Simulation summary

According to DFT-PBE, the (1 1 0) face of zincblende Si0.5Ge0.5 (H-terminated 21.8 Å slab) has a centre-to-centre vertical distance between the film's highest and lowest atoms other than hydrogen of 19.77 Å and a minimum pair distance r_min (H atoms omitted) of 2.410 Å.